Formula & Space group & System & Theory & Remark & Result \\
\hline
Ca2ZrTiSi2O10 & P-1 & Nb on Zr's site & r2SCAN with HSE06 band edges & further charges may be stable & charge-state transition level (0/+) under the CBM 0.74 eV \\
AlF3 & Cmcm & Ho on Al's site, site 8d at 0.25 0.25 0 & r2SCAN with HSE06 band edges & 4f levels left out & charge-state transition level (2-/0) under the CBM 0.03 eV \\